We ran optB86b-vdW on a Ba-for-Mg substitution (12-fold site) in orthorhombic Mg2Si (magnesium silicide) (No. 62) (site fraction 1/16) (remark: doubtful: it includes the strain energy of another functional's geometry) and found that its energy of substitution is 0.70 eV. We ran DFT-PBEsol on a neutral Ge-on-Te antisite (site 2 of 2) in monoclinic La6GeBi2Te3 (No. 12) (36 atoms per supercell, pure elements as reference) and found that its formation energy E_f is 1.64 eV. When SrZnGa2 (Cmcm) is calculated with PET-OMAD-S (machine-learned potential), the lowest ω_opt(Γ) (< 0 if imaginary) is 71.30 cm^-1. We ran r2SCAN+rVV10 on the (110) surface of tetragonal Y-Co-Ni compound Y3Co2Ni (No. 123) (film 4.7 angstroms in thickness) (remark: doubtful) and found that its electronic DOS in a window of about ±0.2 eV centered on the Fermi energy is 0.646 states/eV per atom.